DFT results

DFT (r2SCAN) gives a neutral S vacancy in La3Se2S (P-3m1) (24-atom cell) an avg. 1NN radial relaxation around the defect (+ outward, − inward) of 0.049 Å and a displacement d_max of the most displaced host atom of 0.050 Å.
DFT-LDA gives P_C in PbCO2Cl (C2/m) (1 in every 8 substituted) a total magnetic moment per cell of 1 Bohr magnetons.
DFT (r2SCAN) predicts that Ga3Al2N2P3 (0 1 0) (Cm) (film thickness 3.6 Å) has an electron affinity (EA) of 3.30 eV.
r2SCAN+D3(BJ) predicts that TaSn3S8 (P2/m) has a N(E) within ~0.4 eV of EF of 0.168 states/eV per atom.
DFT (r2SCAN) predicts that Fe3Pd4Ni2 (C2/m) has a N(E) within ~0.4 eV of EF of 0.700 states/eV per atom, a DOS spin polarization near EF of -66.08 % and a max. atomic spin moment ms of 3.369 Bohr magnetons.
rMS-RPBEl predicts that Mo2Pt4Ni3 (C2/m) (remark: doubtful: it includes the strain energy of another functional's geometry) has a heat of formation of -0.28 eV atom⁻¹.
DFT (PBEsol) predicts that Cr_Fe (site 3 of 4) in Fe13Si3 (Pm-3m) (1 in every 26 substituted) (remark: doubtful) has a lattice parameter along the a axis of 5.535 Å, an average bond length at the dopant site (8 nearest neighbors) of 2.379 Å and an atomic volume change ΔΩ/Ω0 of -0.312 %.
rVV10 gives the (110) surface of NbCr (Pm-3m) (6.5 Å film) a N(E) within ~0.2 eV of EF of 1.329 states/eV per atom, a DOS spin polarization near EF of -5.92 % and a max. atomic spin moment ms of 1.522 Bohr magnetons.
hybrid DFT (HSE06) gives LiLuPdGe (F-43m) a calculated largest gap near EF of 0.558 eV and a calculated energy gap between occupied and unoccupied states of 0.558 eV.
SevenNet-l3i5 (machine-learned potential) predicts that BaSrGa2F10 (C2) has a K0 of 64 GPa.
hybrid DFT (HSE06) predicts that CsZnAs (11-20) (P-6m2) (film thickness 4.2 Å) has an electron affinity (EA) of 1.38 eV.
DFT (r2SCAN) predicts that Ru substituting for Co (site 1 of 4) in Sc3Co8Sn (P3m1) (1 in 24) has a lattice parameter along the a axis of 4.863 Å, a cell parameter along the c axis of 8.134 Å, an average bond length at the dopant site (6 nearest neighbors) of 2.530 Å and an atomic volume change ΔΩ/Ω0 of 0.842 %.
DFT (r2SCAN) predicts that neutral Vac_Pd in Rh2Pd (P-3m1) (27 atoms/cell) has a N(E) within ~0.4 eV of EF of 1.510 states/eV per atom.
HSE12s gives SnGeSe3 (P21/c) a calculated band gap Eg of 1.46 eV.
DFT (PBEsol) predicts that neutral Vac_Zn (site 1 of 2) in BaAgZn2 (R3m) (32-atom supercell, elemental reference states) has a formation enthalpy of 0.97 eV.
BEEF-vdW gives YTi2Co3 (1 1 0) (P4/mmm) (film thickness 10.5 Å) a N(E) within ~0.2 eV of EF of 0.955 states/eV per atom.